Relaxed structures from a DFT study of randomly placed Ni atoms on Ti sites in TiSi2 (Fddd); 2.9 per 100 lattice sites, or 9% of the Ti sites

They can include metastable forms, forms that only their symmetry keeps from distorting, and reference structures, such as a clean host or a free molecule. Many lattices were held, and may come from another functional. Learned potentials proposed many of the starting structures, and made any amorphous part.

A periodic cell (6 Ni, 140 Si and 64 Ti atoms), relaxed in PBEsol with the lattice free:
210
Lattice="-4.7271 -12.2241 4.2522 4.7247 4.0772 12.7611 -11.825 8.1544 4.2587" pbc="T T T"
Ni -3.537 -2.047 2.093
Si -1.146 -0.664 2.103
Si -3.551 0.735 2.111
Si -1.162 -3.404 2.155
Si -4.754 -10.842 4.215
Si -4.718 -2.68 4.24
Si -2.408 -1.344 4.199
Ti -0.014 -0.016 4.225
Si -2.367 1.309 4.244
Ti -4.713 -8.149 4.255
Si -2.355 -6.82 4.269
Si -4.734 -5.352 4.255
Ti -2.395 -4.07 4.27
Ti -7.091 -4.038 4.251
Si -7.049 -1.362 4.31
Ti -4.733 0.012 4.258
Si -7.102 1.323 4.256
Si -9.468 2.751 4.251
Si -4.729 2.755 4.255
Ti -7.106 4.085 4.259
Si -9.465 5.345 4.265
Ti -5.88 -10.21 6.363
Si -8.271 -8.851 6.379
Si -3.534 -8.869 6.385
Si -10.647 -7.446 6.383
Si -5.901 -7.444 6.371
Ti -8.272 -6.118 6.376
Ti -3.54 -6.095 6.382
Si -10.646 -4.808 6.38
Si -5.906 -4.826 6.377
Si -1.183 -4.791 6.385
Si -8.271 -3.439 6.383
Si -3.528 -3.387 6.4
Ni -10.813 -2.097 6.37
Ni -5.851 -2.073 6.426
Ti -1.215 -2.046 6.377
Si -13.019 -0.715 6.396
Si -3.524 -0.707 6.358
Si -8.261 -0.62 6.375
Si -1.187 0.706 6.374
Si -10.644 0.785 6.384
Si -5.927 0.779 6.392
Ti -13.008 2.042 6.386
Ti -3.554 2.023 6.376
Ti 1.185 2.032 6.381
Ti -8.279 2.057 6.378
Si -10.648 3.369 6.389
Si -5.916 3.381 6.383
Si -1.183 3.358 6.381
Si -8.282 4.821 6.387
Si -3.549 4.771 6.381
Ti -10.657 6.103 6.396
Ti -5.936 6.151 6.367
Si -4.715 -9.499 8.497
Ti -2.342 -8.175 8.5
Ti -7.087 -8.146 8.505
Si -9.463 -6.807 8.511
Si -4.712 -6.826 8.503
Si -11.811 -5.368 8.501
Si -7.099 -5.392 8.51
Si -2.332 -5.416 8.546
Ti -4.709 -4.114 8.529
Ti -0.01 -4.058 8.513
Ni -14.012 -3.971 8.504
Ti -9.447 -4.044 8.506
Si -2.372 -2.761 8.52
Si -11.744 -2.686 8.503
Si -7.059 -2.729 8.469
Si -14.165 -1.293 8.517
Si -9.501 -1.311 8.47
Si -4.761 -1.316 8.481
Si -0.006 -1.326 8.495
Ti -11.812 0.018 8.515
Ti -7.133 -0.008 8.508
Ti -2.4 -0.014 8.495
Si -9.458 1.308 8.511
Si -4.744 1.302 8.515
Si -0.008 1.338 8.502
Si -11.826 2.746 8.519
Si -2.369 2.737 8.507
Si -7.1 2.751 8.512
Si 2.368 2.769 8.514
Ti -9.467 4.086 8.511
Ti -4.736 4.079 8.512
Ti 0.027 4.092 8.489
Si -11.833 5.431 8.529
Si -7.099 5.417 8.514
Si -2.364 5.406 8.502
Si -9.458 6.838 8.508
Si -3.561 -7.468 10.614
Ti -5.9 -6.107 10.623
Si -13.04 -4.759 10.617
Si -8.274 -4.776 10.63
Si -15.326 -3.378 10.573
Si -5.919 -3.362 10.63
Si -10.639 -3.315 10.646
Si -1.197 -3.336 10.641
Ti -8.276 -2.055 10.599
Ti -3.567 -2.033 10.632
Ti 1.173 -2.012 10.641
Si -5.93 -0.712 10.627
Si -1.195 -0.695 10.625
Si -3.554 0.694 10.638
Si 1.185 0.731 10.631
Ti -10.655 2.04 10.643
Ti -5.946 2.014 10.647
Ti -1.175 2.037 10.642
Si -8.289 3.352 10.635
Si -3.55 3.369 10.64
Si 1.173 3.364 10.642
Si -10.651 4.775 10.639
Si -5.919 4.769 10.642
Si -1.173 4.781 10.63
Ti -8.283 6.119 10.645
Ti -3.542 6.105 10.634
Si -5.913 7.435 10.643
Si -10.659 7.455 10.631
Si -8.276 8.859 10.64
Ni -1.383 -6.001 10.713
Si -3.571 -4.742 10.667
Ti -12.963 -1.982 10.659
Si -10.593 -0.689 10.696
Si -12.968 0.725 10.67
Si -8.313 0.718 10.658
Si -2.348 -6.821 12.738
Si -0.039 -5.427 12.71
Si -14.183 -2.76 12.75
Si -7.086 -1.355 12.736
Ni -9.26 -0.079 12.706
Si -9.461 -5.41 12.76
Si -4.727 -5.415 12.77
Ti -11.825 -4.074 12.759
Ti -7.096 -4.08 12.764
Ti -2.37 -4.05 12.779
Si -9.439 -2.799 12.756
Si 0.001 -2.776 12.757
Si -4.735 -2.749 12.771
Si -11.831 -1.324 12.788
Si -2.369 -1.331 12.757
Ti -4.744 -0.002 12.759
Ti 0.003 -0.012 12.752
Si -7.072 1.345 12.786
Si -2.38 1.346 12.757
Si 2.335 1.321 12.79
Si -4.735 2.748 12.771
Si -9.472 2.783 12.762
Si 0.032 2.752 12.801
Ti -7.106 4.077 12.767
Ti -2.343 4.06 12.769
Ti 2.375 4.095 12.751
Si -9.477 5.412 12.77
Si -4.734 5.411 12.764
Si 0.002 5.398 12.759
Si -7.094 6.818 12.768
Si -2.369 6.818 12.764
Ti -9.466 8.146 12.763
Ti -4.736 8.175 12.77
Si -7.1 9.486 12.778
Si -11.922 1.415 12.898
Si -10.546 0.632 14.761
Si -1.17 -7.438 14.866
Ti -3.534 -6.109 14.89
Si -5.91 -4.774 14.894
Si -1.17 -4.773 14.878
Si -8.279 -3.352 14.888
Si -3.554 -3.362 14.894
Si 1.19 -3.351 14.88
Ti -10.637 -2.057 14.89
Ti -5.942 -2.002 14.884
Ti -1.18 -2.031 14.883
Si -13.003 -0.751 14.903
Si 1.174 -0.759 14.889
Si -8.318 -0.711 14.856
Si -3.549 -0.692 14.886
Si -5.915 0.707 14.895
Si -1.216 0.696 14.861
Ti -3.536 2.044 14.918
Ti -8.284 2.058 14.896
Si -10.625 3.379 14.872
Si -5.913 3.367 14.893
Si -1.224 3.384 14.915
Si -8.295 4.794 14.901
Si -3.548 4.781 14.886
Ti -5.922 6.101 14.896
Ti -1.184 6.105 14.896
Si -3.558 7.441 14.889
Si -8.282 7.451 14.897
Si -5.922 8.883 14.901
Ti -8.257 10.234 14.91
Si -2.363 -5.388 17.015
Ti -4.731 -4.061 17.02
Si -7.102 -2.74 17.013
Si -2.358 -2.734 17.01
Si -9.471 -1.295 17.022
Si -4.73 -1.305 17.009
Ti -11.804 -0.009 17.014
Ti -7.109 -0.01 17.007
Si -9.494 1.303 16.979
Si -7.076 2.746 17.033
Ti -9.468 4.01 17.016
Ti -4.719 4.067 17.022
Si -7.103 5.378 17.026
Si -9.464 6.851 17.022
Ti -7.126 8.168 17.035
Si -7.153 10.845 17.047
Si -4.783 1.358 17.061
Si -8.358 0.692 19.132
Ti -10.631 2.062 19.13
Ti -8.283 -2.031 19.152
Si -10.608 -0.694 19.211

A periodic cell (6 Ni, 140 Si and 64 Ti atoms), relaxed in PBEsol with the lattice free:
210
Lattice="-11.807 -4.0796 -0.0037 2.3604 -12.2284 8.4968 -2.3582 8.1615 12.7579" pbc="T T T"
Ti -10.621 -6.121 2.121
Si -8.271 -4.827 2.138
Si -10.629 -3.371 2.129
Si -5.902 -3.381 2.114
Si -1.198 -3.359 2.126
Ti -8.268 -2.035 2.11
Ti -3.53 -2.029 2.107
Si -5.897 -0.697 2.119
Si -1.173 -0.72 2.129
Ni -9.481 -8.133 4.238
Si -2.363 -6.88 4.248
Si 0.001 -5.458 4.231
Ni -2.356 -4.049 4.21
Si -9.442 -2.747 4.238
Si -4.75 -2.709 4.213
Si 0.017 -2.687 4.24
Si -11.816 -1.315 4.24
Si -7.085 -1.328 4.241
Si -2.359 -1.287 4.244
Ti -4.727 -8.124 4.265
Si -7.054 -6.786 4.288
Si -9.451 -5.361 4.257
Si -4.745 -5.413 4.283
Ti -11.801 -4.076 4.258
Ti -7.072 -4.076 4.258
Ti -4.713 -0.002 4.256
Si -2.359 1.337 4.25
Ti -10.661 -10.175 6.343
Ti -5.921 -10.163 6.341
Si -8.308 -8.846 6.317
Si -3.501 -3.371 6.315
Si -8.274 -11.501 6.355
Si -3.539 -8.879 6.378
Si 1.172 -8.869 6.36
Si -10.641 -7.506 6.4
Si -5.898 -7.455 6.406
Si -1.178 -7.414 6.37
Ti -8.304 -6.129 6.407
Ti -3.517 -6.11 6.394
Si -10.64 -4.836 6.375
Si -5.916 -4.77 6.396
Si -1.182 -4.737 6.382
Si -8.275 -3.365 6.372
Ti -10.636 -2.053 6.357
Ti -5.883 -2.062 6.352
Ti -1.154 -2.069 6.354
Si -8.267 -0.7 6.369
Si -3.53 -0.729 6.373
Si -10.657 0.723 6.426
Si -5.906 0.699 6.382
Si -1.182 0.729 6.373
Ti -3.521 2.053 6.392
Si -1.153 3.364 6.401
Si -9.44 -14.968 8.495
Si -2.36 -13.569 8.486
Si -7.089 -13.546 8.49
Ti -9.459 -12.222 8.476
Ti -4.735 -12.227 8.501
Ti 0.006 -12.227 8.505
Si -7.095 -10.895 8.486
Si -2.365 -10.891 8.498
Si -9.427 -9.509 8.464
Si -4.742 -9.476 8.5
Si -0.011 -9.471 8.493
Ti -7.124 -8.15 8.489
Ti -2.365 -8.128 8.493
Si -9.428 -6.8 8.543
Si -4.728 -6.81 8.518
Si -0.013 -6.839 8.494
Si -11.807 -5.385 8.498
Si -7.084 -5.411 8.514
Si -2.395 -5.422 8.538
Ti -9.457 -4.089 8.484
Ti -4.692 -4.078 8.481
Ni -0.013 -4.1 8.548
Si -11.809 -2.807 8.483
Si -7.082 -2.743 8.499
Si -2.387 -2.739 8.482
Si -9.435 -1.342 8.471
Si -4.722 -1.329 8.496
Ni -11.807 -0.047 8.468
Ti -7.123 0.025 8.513
Ti -2.351 -0.017 8.495
Si -4.724 1.32 8.502
Si -7.085 2.738 8.501
Si -2.379 2.692 8.514
Ti -4.701 4.073 8.5
Si -9.464 1.382 8.576
Si -12.966 0.648 10.548
Si -8.269 -12.926 10.609
Si -5.916 -11.514 10.628
Si -1.184 -11.513 10.621
Ti -8.297 -10.165 10.603
Ti -3.551 -10.191 10.628
Ti 1.177 -10.191 10.613
Si -10.662 -8.868 10.592
Si -5.909 -8.859 10.619
Si -1.186 -8.859 10.627
Si -8.264 -7.45 10.647
Si -3.546 -7.451 10.636
Si 1.17 -7.415 10.618
Ti -10.635 -6.102 10.644
Ti -5.909 -6.101 10.643
Ti -1.186 -6.128 10.64
Si -8.268 -4.76 10.62
Si -3.556 -4.774 10.649
Si -1.16 -3.372 10.605
Si -10.625 -3.349 10.612
Si -5.902 -3.339 10.612
Ti -3.527 -2.05 10.618
Ti -8.28 -2.006 10.616
Si -10.648 -0.735 10.585
Si -5.902 -0.73 10.622
Si -1.174 -0.73 10.619
Si -3.539 0.687 10.617
Ti -5.914 2.025 10.638
Ti -1.16 2.028 10.621
Si -8.234 3.41 10.626
Si -3.523 3.366 10.634
Si -5.897 4.785 10.626
Ti -3.481 6.09 10.607
Si -8.243 0.686 10.66
Ni -10.579 2.107 10.672
Si -9.456 -10.903 12.741
Ti 0.001 -8.139 12.748
Ti -11.802 -4.063 12.737
Ti -7.077 -4.09 12.739
Si -9.44 -2.734 12.728
Si -11.795 -1.28 12.742
Si -2.359 -1.336 12.741
Si -11.753 1.317 12.701
Si -2.363 1.358 12.737
Si -4.711 2.779 12.748
Ti -2.318 4.101 12.739
Si -4.71 5.413 12.731
Ti -7.105 -12.234 12.757
Si -4.735 -10.899 12.758
Si -7.099 -9.486 12.754
Si -2.366 -9.485 12.754
Ti -9.464 -8.158 12.75
Ti -4.733 -8.156 12.753
Si -7.084 -6.827 12.763
Si -2.368 -6.804 12.762
Si -9.437 -5.423 12.753
Si -4.728 -5.392 12.767
Si -0.008 -5.392 12.76
Ti -2.378 -4.054 12.775
Si -4.749 -2.753 12.777
Si 0 -2.756 12.764
Si -7.042 -1.341 12.796
Ti -9.432 -0.027 12.772
Ti -4.726 0.031 12.752
Si -7.088 1.329 12.776
Si -9.469 2.766 12.752
Ti -11.792 4.095 12.776
Ti -7.085 4.072 12.751
Si -9.439 5.398 12.752
Si -2.348 6.815 12.758
Si -8.287 -3.403 14.846
Ti -10.609 -10.181 14.887
Ti -5.94 -10.214 14.902
Si -8.268 -8.887 14.874
Si -3.551 -8.86 14.881
Si -1.175 -7.458 14.864
Si -10.623 -7.438 14.884
Si -5.902 -7.45 14.884
Ti -8.261 -6.113 14.885
Ti -3.544 -6.111 14.891
Si -10.628 -4.784 14.868
Si -5.902 -4.811 14.879
Si -1.175 -4.779 14.892
Si -3.513 -3.394 14.905
Ni -5.859 -2.068 14.869
Ti -10.606 -2.037 14.86
Ti -1.193 -2.027 14.885
Si -12.933 -0.69 14.887
Si -3.523 -0.678 14.854
Si -8.286 -0.644 14.899
Si -10.645 0.731 14.925
Si -1.178 0.743 14.868
Si -5.884 0.805 14.898
Ti -8.263 2.049 14.916
Ti -3.52 2.063 14.879
Si -5.863 3.377 14.912
Si -9.397 -9.451 17.046
Ti -7.094 -8.146 17.011
Si -9.436 -6.834 17.002
Si -4.722 -6.822 17.006
Si -0.007 -6.8 16.971
Si -11.797 -5.401 16.994
Si -7.082 -5.38 17
Si -2.357 -5.415 17.017
Ti -4.723 -4.086 17.015
Ti 0.043 -4.101 17.029
Ti -9.43 -4.033 16.978
Si -11.811 -2.781 16.983
Si -7.05 -2.73 16.953
Si -2.357 -2.734 17.016
Si -9.415 -1.346 16.976
Si -4.759 -1.311 16.976
Ti -2.382 -0.005 16.985
Si -8.258 -7.378 19.136
Ti -10.619 -6.112 19.125
Ti -5.899 -6.096 19.121
Si -8.259 -4.772 19.114
Si -3.526 -4.77 19.135
Si -1.171 -3.375 19.131
Si -5.914 -3.344 19.127
Ti -3.552 -2.038 19.119
Si -10.615 -8.851 19.158

A periodic cell (6 Ni, 140 Si and 64 Ti atoms), relaxed in PBEsol with the lattice free:
210
Lattice="-11.8067 -0.0178 -4.2493 -2.3811 -12.2366 8.5026 -2.3533 8.1567 12.7599" pbc="T T T"
Ti -10.618 -2.035 -2.117
Si -8.257 -0.715 -2.12
Si -10.612 0.722 -2.119
Si -11.808 -5.4 -0.003
Ti -9.452 -4.117 0.013
Si -11.796 -2.767 0.009
Si -7.067 -2.769 0.013
Si -4.715 -1.352 0.013
Si -9.432 -1.345 0.014
Ti -11.791 -0.006 0.004
Ti -7.077 -0.008 0
Ti -2.354 0.003 -0.001
Si -9.435 1.283 0.013
Si -13.027 -7.463 2.1
Ti -10.633 -6.134 2.127
Si -12.99 -4.819 2.125
Si -8.262 -4.849 2.135
Si -10.632 -3.395 2.137
Si -5.894 -3.414 2.13
Si -1.157 -3.321 2.144
Ti -12.991 -2.073 2.129
Ti -8.263 -2.076 2.137
Ti -3.528 -2.065 2.131
Si -10.624 -0.733 2.136
Si -5.902 -0.728 2.125
Si -1.175 -0.693 2.134
Si -12.98 0.673 2.139
Si -8.263 0.709 2.133
Si -3.533 0.697 2.127
Ti -10.618 2.011 2.144
Ti -5.918 2.042 2.117
Si -12.979 3.367 2.144
Ni -9.485 -8.115 4.238
Si -11.849 -6.825 4.231
Si -4.722 -5.419 4.244
Ti -4.721 -0.011 4.246
Si -4.718 2.751 4.245
Ti -11.794 4.068 4.249
Si -11.875 -9.507 4.27
Si -7.07 -6.802 4.272
Si -9.463 -5.386 4.268
Ti -11.822 -4.102 4.272
Ti -7.097 -4.089 4.255
Ti -2.352 -4.079 4.258
Si -9.457 -2.765 4.266
Si -4.721 -2.757 4.254
Si -11.813 -1.355 4.252
Si -7.09 -1.341 4.258
Si -2.356 -1.338 4.253
Ti -9.454 -0.008 4.257
Si -11.814 1.321 4.27
Si -7.087 1.326 4.251
Si -2.355 1.322 4.253
Si -9.436 2.752 4.257
Si -8.324 -8.853 6.317
Si -8.282 -11.516 6.374
Ti -10.641 -10.2 6.374
Ti -5.933 -10.169 6.367
Si -12.963 -8.861 6.436
Si -3.547 -8.868 6.371
Si -10.658 -7.513 6.399
Si -5.894 -7.449 6.381
Ti -12.995 -6.131 6.363
Ti -8.294 -6.141 6.413
Ti -3.556 -6.124 6.362
Si -10.643 -4.849 6.39
Si -5.921 -4.81 6.387
Si -13.013 -3.377 6.38
Si -8.278 -3.383 6.394
Si -3.547 -3.381 6.376
Ti -10.646 -2.053 6.389
Ti -5.91 -2.071 6.377
Si -13.004 -0.696 6.37
Si -8.273 -0.724 6.387
Si -3.544 -0.709 6.372
Si -10.632 0.7 6.395
Si -5.906 0.693 6.374
Ti -13.014 2.019 6.41
Ti -8.263 2.018 6.389
Ti -3.534 2.044 6.365
Si -10.623 3.361 6.386
Si -5.896 3.359 6.369
Si -12.966 4.774 6.385
Si -8.253 4.773 6.384
Si -7.097 -10.921 8.497
Si -2.369 -10.888 8.505
Si -14.207 -9.54 8.536
Si -9.419 -9.53 8.478
Si -4.736 -9.456 8.502
Ti -7.116 -8.181 8.477
Ti -2.378 -8.127 8.538
Si -14.213 -6.798 8.492
Si -9.425 -6.806 8.534
Si -4.766 -6.823 8.529
Si -11.836 -5.372 8.507
Si -2.391 -5.41 8.49
Ti -14.241 -4.075 8.507
Ti -9.448 -4.117 8.52
Ti -4.742 -4.065 8.498
Si -11.83 -2.757 8.515
Si -7.095 -2.77 8.506
Si -2.381 -2.729 8.499
Si -14.19 -1.343 8.461
Si -9.463 -1.343 8.511
Si -4.735 -1.312 8.497
Ti -11.864 0.012 8.522
Ti -7.083 0.005 8.511
Ti -2.378 -0.003 8.503
Si -9.449 1.332 8.517
Si -4.724 1.316 8.496
Si -11.806 2.738 8.508
Si -7.077 2.736 8.506
Si -2.359 2.738 8.511
Ti -14.165 4.084 8.513
Ti -9.438 4.068 8.521
Ti -4.72 4.062 8.511
Si -11.794 5.42 8.516
Si -7.076 5.402 8.505
Si -2.352 5.397 8.513
Si -14.155 6.825 8.517
Si -9.431 6.818 8.515
Ni -11.868 -8.169 8.552
Si -7.06 -5.416 8.563
Si -14.19 1.403 8.568
Ti -3.538 -10.171 10.645
Si -10.667 -8.884 10.587
Si -5.923 -8.917 10.623
Si -12.979 -7.454 10.605
Si -8.301 -7.5 10.615
Si -3.536 -7.476 10.647
Ti -10.642 -6.11 10.641
Ni -5.878 -6.13 10.637
Si -13.016 -4.808 10.628
Si -3.534 -4.749 10.605
Si -10.658 -3.37 10.627
Si -5.922 -3.308 10.624
Ti -13.066 -2.011 10.604
Ti -8.254 -2.031 10.645
Ti -3.584 -2.046 10.631
Si -10.638 -0.722 10.63
Si -8.263 0.681 10.631
Si -3.55 0.746 10.641
Ti -10.639 2.035 10.642
Ti -5.877 2.044 10.639
Si -12.945 3.423 10.634
Si -8.248 3.365 10.64
Si -3.533 3.364 10.633
Si -5.89 4.792 10.64
Ti -8.248 6.106 10.644
Ti -3.527 6.129 10.644
Si -5.891 7.445 10.638
Si -8.321 -4.75 10.659
Si -5.898 -0.738 10.666
Si -12.982 0.703 10.656
Si -10.61 4.785 10.651
Ni -4.693 0.062 12.627
Ti -9.444 -8.144 12.731
Si -7.058 -6.835 12.713
Si -4.774 -5.395 12.724
Si -9.452 -2.764 12.743
Si -11.835 -1.34 12.749
Ti -14.212 -0.042 12.726
Si -7.082 1.311 12.724
Ti -4.729 -8.179 12.758
Si -11.831 -6.861 12.756
Si -14.186 -5.425 12.764
Si -9.455 -5.446 12.769
Ti -11.821 -4.091 12.756
Ti -7.088 -4.101 12.76
Si -14.189 -2.755 12.752
Si -4.797 -2.811 12.77
Si -7.098 -1.441 12.818
Ti -9.419 -0.051 12.773
Si -11.812 1.309 12.774
Si -9.434 2.719 12.772
Si -4.653 2.748 12.795
Ti -7.031 4.019 12.782
Si -4.701 5.376 12.765
Si -3.569 -0.587 14.766
Si -5.899 0.499 14.755
Si -5.925 -7.451 14.88
Ti -12.994 -6.125 14.89
Ti -8.264 -6.143 14.874
Ti -3.551 -6.124 14.865
Si -5.926 -4.877 14.901
Si -15.356 -4.782 14.897
Si -10.644 -4.808 14.892
Si -8.304 -3.454 14.872
Si -12.994 -3.361 14.884
Si -3.583 -3.352 14.897
Ni -6.017 -2.202 14.913
Ti -10.624 -2.065 14.862
Ti -15.348 -2.024 14.875
Si -12.975 -0.714 14.908
Si -8.305 -0.718 14.9
Si -10.659 0.676 14.921
Ti -8.233 1.958 14.879
Si -5.879 3.334 14.912
Ni -3.415 2.183 14.97
Si -4.712 1.318 16.937
Si -7.104 -5.403 17.019
Ti -14.166 -4.072 17.02
Ti -9.447 -4.072 17.009
Ti -4.746 -4.087 17.02
Si -11.813 -2.792 16.996
Si -7.087 -2.785 16.994
Si -9.406 -1.391 16.988
Si -4.767 -1.321 16.951
Ti -7.066 0.014 16.973
Si -5.91 -3.335 19.139
